SnSiGe5C (Cm) / DFT (r2SCAN) / average volume per atom: 21 Å3/atom
PtCuAl (Ama2) / GAM (remark: doubtful: it relaxed to a cell whose proportions differ from the given one's by over 8%) / average volume per atom: 14 Å3/atom